DFT results

Calculations on the AlCrTi$_{4}$N$_{2}$ (11$\bar{2}$0) surface in P$\bar{6}$m2 (5.9 Å thick) with PBEsol+DMFT yield a long-time d-shell moment in the paramagnet (maximum over sites) of 4.289 Bohr magnetons and a largest instantaneous d-electron local moment of 4.393 Bohr magnetons.